Computed values

SiH₃Cl* on Si-terminated IrSi(011) (setting with b < a < c) / rev-vdW-DF2 (remark: some starts fell apart, so it may be short-lived) / maximum Si-H bond length within the adsorbate: 1.49 Å / Si–Cl bond distance in the adsorbate: 2.11 Å
SiH3N(CH3)2 adsorbed on Mo/Si-terminated tetragonal MoSi2(110) / rev-vdW-DF2 (remark: some starts fell apart, so it may be short-lived) / maximum Si-H bond length within the adsorbate: 1.89 Å
SiH₂N(CH₃)₂ on Si-terminated RhSi(011) in the MnP structure, indexed with b < a < c / rev-vdW-DF2 / maximum Si-H bond length within the adsorbate: 1.59 Å
SiH₃N(CH₃)₂* on the Ni-terminated δ-Ni₂Si(100) surface (axes b < a < c) / rev-vdW-DF2 (remark: some starts fell apart, so it may be short-lived) / maximum Si-H bond length within the adsorbate: 1.76 Å
SiH3N(CH3)2 adsorbed on Co/Si-terminated CoSi(100) precovered with 1.3 iPr-amd per nm², 1.56 nm² cell, iPr-amd: N,N'-diisopropylacetamidinate / rev-vdW-DF2 (remark: it may split as it lands) / maximum Si-H bond length within the adsorbate: 1.81 Å